Calculated properties

r2SCAN meta-GGA predicts that ZnTi(SO4)3 (space group R3c) has a one-dimensional rms displacement of Zn atoms at 298 K of 0.099 Å, a one-dimensional rms displacement of Ti atoms at 298 K of 0.074 Å, a one-dimensional rms displacement of S atoms at 298 K of 0.083 Å and a one-dimensional rms displacement of O atoms at 298 K of 0.125 Å. r2SCAN+rVV10 gives monoclinic HgCu2SiTe3Se (space group Cm) a one-dimensional rms displacement of Cu atoms at 298 K of 0.134 Å, a one-dimensional rms displacement of Hg atoms at 298 K of 0.154 Å, a one-dimensional rms displacement of Si atoms at 298 K of 0.099 Å, a one-dimensional rms displacement of Te atoms at 298 K of 0.107 Å and a one-dimensional rms displacement of Se atoms at 298 K of 0.108 Å. r2SCAN meta-GGA gives trigonal VSrTeO6 (space group P312) a one-dimensional rms displacement of Sr atoms at 298 K of 0.092 Å, a one-dimensional rms displacement of V atoms at 298 K of 0.077 Å, a one-dimensional rms displacement of Te atoms at 298 K of 0.071 Å and a one-dimensional rms displacement of O atoms at 298 K of 0.092 Å. r2SCAN+rVV10 gives rhombohedral magnesium selenide (space group R3m) a one-dimensional rms displacement of Mg atoms at 298 K of 0.125 Å and a one-dimensional rms displacement of Se atoms at 298 K of 0.117 Å. r2SCAN meta-GGA predicts that BaAl2Sb2O7 (space group R32) has a one-dimensional rms displacement of Ba atoms at 298 K of 0.109 Å, a one-dimensional rms displacement of Al atoms at 298 K of 0.092 Å, a one-dimensional rms displacement of Sb atoms at 298 K of 0.096 Å and a one-dimensional rms displacement of O atoms at 298 K of 0.121 Å. r2SCAN meta-GGA gives hexagonal CsV3O12Se2 (space group P63) a one-dimensional rms displacement of Cs atoms at 298 K of 0.141 Å, a one-dimensional rms displacement of V atoms at 298 K of 0.087 Å, a one-dimensional rms displacement of Se atoms at 298 K of 0.093 Å and a one-dimensional rms displacement of O atoms at 298 K of 0.107 Å. r2SCAN meta-GGA gives orthorhombic Ag2SrSiS4 (space group I222) a one-dimensional rms displacement of Ag atoms at 298 K of 0.162 Å, a one-dimensional rms displacement of Sr atoms at 298 K of 0.128 Å, a one-dimensional rms displacement of Si atoms at 298 K of 0.096 Å and a one-dimensional rms displacement of S atoms at 298 K of 0.112 Å. r2SCAN meta-GGA gives RuP3O9 (space group P-1) a one-dimensional rms displacement of Ru atoms at 298 K of 0.071 Å, a one-dimensional rms displacement of P atoms at 298 K of 0.077 Å and a one-dimensional rms displacement of O atoms at 298 K of 0.101 Å. r2SCAN+rVV10 gives monoclinic In2Cu2Te3S (space group C2) a one-dimensional rms displacement of Cu atoms at 298 K of 0.134 Å, a one-dimensional rms displacement of In atoms at 298 K of 0.117 Å, a one-dimensional rms displacement of Te atoms at 298 K of 0.108 Å and a one-dimensional rms displacement of S atoms at 298 K of 0.108 Å. r2SCAN+U predicts that trigonal MnCaTeO6 (space group P312) has a one-dimensional rms displacement of Ca atoms at 298 K of 0.082 Å, a one-dimensional rms displacement of Mn atoms at 298 K of 0.063 Å, a one-dimensional rms displacement of Te atoms at 298 K of 0.060 Å and a one-dimensional rms displacement of O atoms at 298 K of 0.080 Å. r2SCAN meta-GGA predicts that CuZn2MnS4 (space group I-42m) has a one-dimensional rms displacement of Cu atoms at 298 K of 0.119 Å, a one-dimensional rms displacement of Zn atoms at 298 K of 0.113 Å, a one-dimensional rms displacement of Mn atoms at 298 K of 0.108 Å and a one-dimensional rms displacement of S atoms at 298 K of 0.103 Å. r2SCAN meta-GGA predicts that trigonal TiSrTeO6 (space group P312) has a one-dimensional rms displacement of Sr atoms at 298 K of 0.090 Å, a one-dimensional rms displacement of Ti atoms at 298 K of 0.079 Å, a one-dimensional rms displacement of Te atoms at 298 K of 0.067 Å and a one-dimensional rms displacement of O atoms at 298 K of 0.089 Å. r2SCAN meta-GGA gives tetragonal Cr2AgYO8 (space group I-4m2) a one-dimensional rms displacement of Ag atoms at 298 K of 0.108 Å, a one-dimensional rms displacement of Y atoms at 298 K of 0.081 Å, a one-dimensional rms displacement of Cr atoms at 298 K of 0.085 Å and a one-dimensional rms displacement of O atoms at 298 K of 0.122 Å. r2SCAN+rVV10 gives orthorhombic InBiBa2Se5 (space group Cmc21) a one-dimensional rms displacement of Ba atoms at 298 K of 0.111 Å, a one-dimensional rms displacement of Bi atoms at 298 K of 0.109 Å, a one-dimensional rms displacement of In atoms at 298 K of 0.112 Å and a one-dimensional rms displacement of Se atoms at 298 K of 0.110 Å. r2SCAN+rVV10 gives MgCd2Se3 (space group Imm2) a one-dimensional rms displacement of Mg atoms at 298 K of 0.135 Å, a one-dimensional rms displacement of Cd atoms at 298 K of 0.148 Å and a one-dimensional rms displacement of Se atoms at 298 K of 0.129 Å. r2SCAN meta-GGA predicts that Cu2FeInSe4 (space group I-42m) has a one-dimensional rms displacement of Cu atoms at 298 K of 0.133 Å, a one-dimensional rms displacement of Fe atoms at 298 K of 0.106 Å, a one-dimensional rms displacement of In atoms at 298 K of 0.114 Å and a one-dimensional rms displacement of Se atoms at 298 K of 0.106 Å. r2SCAN meta-GGA predicts that Au5Sn (space group R32) has a one-dimensional rms displacement of Au atoms at 298 K of 0.131 Å and a one-dimensional rms displacement of Sn atoms at 298 K of 0.118 Å. r2SCAN meta-GGA gives monoclinic SnO5S (space group C2/c) a one-dimensional rms displacement of Sn atoms at 298 K of 0.076 Å, a one-dimensional rms displacement of S atoms at 298 K of 0.078 Å and a one-dimensional rms displacement of O atoms at 298 K of 0.111 Å. r2SCAN meta-GGA gives trigonal SnEuTeO6 (space group P312) a one-dimensional rms displacement of Eu atoms at 298 K of 0.085 Å, a one-dimensional rms displacement of Sn atoms at 298 K of 0.070 Å, a one-dimensional rms displacement of Te atoms at 298 K of 0.065 Å and a one-dimensional rms displacement of O atoms at 298 K of 0.090 Å. r2SCAN+rVV10 gives triclinic PtSe2F (space group P-1) a one-dimensional rms displacement of Pt atoms at 298 K of 0.082 Å, a one-dimensional rms displacement of Se atoms at 298 K of 0.090 Å and a one-dimensional rms displacement of F atoms at 298 K of 0.143 Å. r2SCAN+rVV10 predicts that orthorhombic aluminium selenide (space group Imm2) has a one-dimensional rms displacement of Al atoms at 298 K of 0.105 Å and a one-dimensional rms displacement of Se atoms at 298 K of 0.107 Å. r2SCAN+U gives MnSnO4 (space group I-4m2) a one-dimensional rms displacement of Mn atoms at 298 K of 0.061 Å, a one-dimensional rms displacement of Sn atoms at 298 K of 0.058 Å and a one-dimensional rms displacement of O atoms at 298 K of 0.086 Å. r2SCAN+U gives monoclinic VInMnF6 (space group C2) a one-dimensional rms displacement of Mn atoms at 298 K of 0.147 Å, a one-dimensional rms displacement of In atoms at 298 K of 0.189 Å, a one-dimensional rms displacement of V atoms at 298 K of 0.136 Å and a one-dimensional rms displacement of F atoms at 298 K of 0.181 Å. r2SCAN meta-GGA predicts that Pr3AsS5Cl2 (space group Cc) has a one-dimensional rms displacement of Pr atoms at 298 K of 0.095 Å, a one-dimensional rms displacement of As atoms at 298 K of 0.096 Å, a one-dimensional rms displacement of S atoms at 298 K of 0.099 Å and a one-dimensional rms displacement of Cl atoms at 298 K of 0.135 Å.